DFT results

| compound | space group | system | functional | unrelaxed E<sub>form</sub> [eV] | total magnetic moment change ΔM [μB] |
|---|---|---|---|---|---|
| monoclinic Ba<sub>6</sub>Sr<sub>2</sub>Mg | C2/m | point defect V<sub>Mg</sub><sup>×</sup>, Mg-rich limit | r²SCAN | 0.41 | 0.0 |